Calculated properties

Task: estimate the r2SCAN result for LiNi$_2$Pd$_9$Te$_2$ (P4/mmm) (remark: the magnetic order is undecided).
Answer: maximum atomic magnetic moment μ$_{max}$ 1.28 μB, J$_s$ 0.11 T and magnitude of the spin polarisation P at the Fermi energy 10 %

Task: estimate the r²SCAN+rVV10 result for VSbF$_8$ (P$\bar{1}$) (remark: the magnetic order is undecided).
Answer: maximum atomic magnetic moment μ$_{max}$ 1.52 μB, J$_s$ 0.17 T and energy gain of the FM state over the most stable alternative spin configuration 0.0 meV per magnetic atom

Q: What does r²SCAN+rVV10 give for MgV$_2$Se$_4$ (P$\bar{3}$m1) (remark: the magnetic order is undecided)?
A: The maximum atomic magnetic moment μ$_{max}$ is 1.84 μB, the J$_s$ is 0.00 T and the energy gain of the FM state over the most stable alternative spin configuration is 0.0 meV per magnetic atom.

Task: estimate the r²SCAN+U result for Na$_7$GaCr$_{10}$O$_{20}$ (R3m).
Answer: maximum atomic magnetic moment μ$_{max}$ 2.45 μB, J$_s$ 0.00 T and energy gain of the FM state over the most stable alternative spin configuration -27.4 meV per magnetic atom